DFT results

Calculations on substitutional V on the Ru site in amorphous Ru50Zr50 (mean over sites) with RPBE on r²SCAN geometries (remark: not checked against measurements; a learned potential made the glass; some hops end in hardly any well; sites were chosen for an easy hop of the host's atom) yield a barrier to hop into a neighbouring Ru vacancy of 1.19 eV.
With PBEsol on r²SCAN geometries, we obtain for substitutional V on the Ru site in amorphous Ru37Ta37N26 (mean over sites) (remark: not checked against measurements; a learned potential made the glass; only 2 sites gave a value; sites were chosen for an easy hop of the host's atom) a barrier to hop into a neighbouring Ru vacancy of 0.89 eV.
With PBEsol on r²SCAN geometries, we obtain for Hf_Ru in a-Ru80P20 (mean over sites) (remark: not checked against measurements; a learned potential made the glass; other atoms move most in some hops; some hops end in hardly any well; sites were chosen for an easy hop of the host's atom) a barrier to hop into a neighbouring Ru vacancy of 0.48 eV.